## monoclinic ZrO$_2$ (space group P2$_1$/c), substitutional Ga impurity at the Zr site (GaZr), charge +2, spin 3/2, about C1 symmetry, nucleus: O with 3 Zr at 2.06 to 2.14 Å, 4.72 Å from the atom with the most spin
HSE06 results
remark: a lower, rearranged state exists
¹⁷O Fermi contact term: -3.00 MHz
axial component of the ¹⁷O hyperfine tensor, (A∥ − A$_{iso}$)/2: -3.62 MHz
¹⁷O NQCC: -0.56 MHz
electric field gradient asymmetry parameter: 0.73
net unpaired spin inside the atomic Voronoi polyhedron: 0.063 electrons
atomic s spin population ρ$_s$ (PAW sphere): 0.002 electrons

## sapphire (Al$_2$O$_3$), La–La complex (LaAl–LaAl), charge -1, spin 1/2, about C1 symmetry, nucleus: O with 4 Al at 1.87 to 2.04 Å, 3.04 Å from the atom with the most spin
HSE06 results
¹⁷O Fermi contact term: -18.4 MHz
axial component of the ¹⁷O hyperfine tensor, (A∥ − A$_{iso}$)/2: -0.89 MHz
¹⁷O NQCC: 1.97 MHz
electric field gradient asymmetry parameter: 0.41
net unpaired spin inside the atomic Voronoi polyhedron: 0.016 electrons
atomic s spin population ρ$_s$ (PAW sphere): 0.002 electrons

## ferroelectric orthorhombic HfO$_2$, Y–F complex (YHf–FO), charge +1, spin 1/2, on the O site with 3 Hf at a mean 2.10 Å, about C1 symmetry, nucleus: O with 2 Hf at 2.12 to 2.17 Å, 1 Y at 2.36 Å and 1 O at 2.39 Å, with the most spin
r2SCAN on HSE06 geometries results
remark: the electron may be partly the host's own; in a test radical the isotropic part was over 25% off the all-electron value
¹⁷O Fermi contact term: -77.7 MHz
axial component of the ¹⁷O hyperfine tensor, (A∥ − A$_{iso}$)/2: -90.3 MHz

## beta-Ga$_2$O$_3$, substitutional Mo impurity at the Ga site (MoGa), charge +2, spin 1/2, on the Ga site with 6 O at a mean 2.00 Å, about Cs symmetry, nucleus: O with 2 Ga at 1.89 to 2.07 Å and 1 Mo at 1.91 Å, 1.91 Å from the atom with the most spin, mean of 2 alike
HSE06 results
¹⁷O Fermi contact term: 2.04 MHz
axial component of the ¹⁷O hyperfine tensor, (A∥ − A$_{iso}$)/2: -8.41 MHz
¹⁷O NQCC: -2.06 MHz
electric field gradient asymmetry parameter: 0.77
net unpaired spin inside the atomic Voronoi polyhedron: 0.043 electrons
site-projected net spin of p character (PAW sphere): 0.012 electrons

## ordered Hf$_{0.5}$Zr$_{0.5}$O$_2$ (space group Pc), H–La complex (H$_\text{i}$–La$_\text{Zr}$), polar orthorhombic phase, Hf and Zr in alternate (001) planes, charge +1, spin 1/2, about C1 symmetry, nucleus: O with 1 O at 2.07 Å, 1 Hf at 2.08 Å, 1 Zr at 2.12 Å and 1 La at 2.31 Å, with the most spin
r2SCAN on HSE06 geometries results
remark: a lower, rearranged state exists; in a test radical the isotropic part was over 25% off the all-electron value
¹⁷O Fermi contact term: -83.2 MHz
axial component of the ¹⁷O hyperfine tensor, (A∥ − A$_{iso}$)/2: -80.7 MHz

## HfSiO$_4$ (space group I4$_1$/amd), Ti–Si complex (TiHf–SiHf), charge +1, spin 1/2, about C1 symmetry, nucleus: O with 1 Si at 1.68 Å and 1 Hf at 2.16 Å, with the most spin
PBEsol on HSE06 geometries results
¹⁷O Fermi contact term: -23.2 MHz
axial component of the ¹⁷O hyperfine tensor, (A∥ − A$_{iso}$)/2: -80.8 MHz
¹⁷O NQCC: -7.51 MHz
net unpaired spin inside the atomic Voronoi polyhedron: 0.525 electrons